DFT results

r2SCAN meta-GGA gives wurtzite Al0.75Sc0.25N alloyed with Gd at 12.5% of the cation sites (σ = 0, single SQS configuration, Al30Sc12Gd6N48) (remark: the same calculation in r2SCAN+rVV10 missed its lab check) a thickness-mode electromechanical coupling coefficient kt² of 17.4 %.